Computed values

Formula, System, Theory, Remark, Result
isolated slab with 6 metal-atom layers built from bulk ferroelectric Pca21 HfO2 in the (100) orientation, "c-axis polarization, 3 H2O added to each side of the slab, in-plane cell area 25 Å²", r2SCAN+rVV10, not checked against measurements, polar displacement in the film's middle as a share of the bulk's (along the bulk's direction) 100 %; polar displacement of the cations relative to the anions in the film's middle (in-plane magnitude) 0.288 Å; polar displacement of the cations relative to the anions in the film's middle (out-of-plane magnitude) 0.000 Å
a free-standing (11-20) film of 10 cation layers cut from wurtzite (P63mc) GaN, "at +2% biaxial strain, bare", r2SCAN+rVV10, not checked against measurements, polar displacement in the film's middle as a share of the bulk's (along the bulk's direction) 100 %; polar displacement of the cations relative to the anions in the film's middle (in-plane magnitude) 0.663 Å; polar displacement of the cations relative to the anions in the film's middle (out-of-plane magnitude) 0.000 Å
a free-standing (100) film of 6 cation layers cut from polar orthorhombic (Pca21) ZrO2, "polar axis c, with 2 × (O replaced by 2 F) on each face per 26 Å² cell", r2SCAN+rVV10, not checked against measurements, polar displacement in the film's middle as a share of the bulk's (along the bulk's direction) 101 %; polar displacement of the cations relative to the anions in the film's middle (in-plane magnitude) 0.293 Å; polar displacement of the cations relative to the anions in the film's middle (out-of-plane magnitude) 0.000 Å
unsupported (0001) nanosheet of 3 cation layers taken from the wurtzite polymorph of ZnO (P6_3mc), "2×2 supercell, 2 F⁻ adsorbed on the positive surface and as many H⁺ on the negative surface per 36 Å² cell", r2SCAN+rVV10, not checked against measurements, polar displacement in the film's middle as a share of the bulk's (along the bulk's direction) 102 %; polar displacement of the cations relative to the anions in the film's middle (in-plane magnitude) 0.008 Å; polar displacement of the cations relative to the anions in the film's middle (toward the positive face) 0.636 Å
a free-standing (111) film of 5 cation layers cut from polar orthorhombic (Pca21) Hf0.5Zr0.5O2, "polar axis c, Hf and Zr in alternate planes, in-plane lattice relaxed, with areas as cut, bare", r2SCAN+rVV10, not checked against measurements, polar displacement in the film's middle as a share of the bulk's (along the bulk's direction) 78 %; polar displacement of the cations relative to the anions in the film's middle (in-plane magnitude) 0.226 Å; polar displacement of the cations relative to the anions in the film's middle (toward the positive face) 0.064 Å